DFT results

Formula, Symmetry, System, Method, Volume [Å³ per atom]
Pb2HgO2Cl2, C2/m, -, LDA, 20.2
orthorhombic zinc silicon nitride, -, -, r2SCAN, 10.3
MgPbGeO4, Pmc21, -, r2SCAN+rVV10, 12.7
PdAgNiSn2, P3m1, -, HISS, 18.1
HfTa2W3, Cmm2, -, HISS+SOC, 17.4
In3Al3NP5, P3m1, -, GFN1-xTB (tight binding), 22.3
Ca2Mg2Ag3AuZn2, C2, -, PBEsol, 20.7
WVN, C2/m, -, r2SCAN+SOC, 11.3
ZnGeTe2, R3m, -, r2SCAN+rVV10, 28.7
ordered Pd3AuMg1.5Cd0.5, I4mm, -, HSE06, 16.2
KCaBr3, Cmcm, -, r2SCAN, 32.4
La2Ag2O5, C2/m, P = 8 GPa, r2SCAN, 14.1
Co2Ni3Ru3, Immm, -, SevenNet-0 (machine-learned potential), 12.0
SbPSe, Immm, -, HSE06, 23.3
MoSnSSe3, P3m1, P = 1.5 GPa, optB88-vdW, 22.2
MgSn2S2Se, Immm, -, PBEsol, 22.7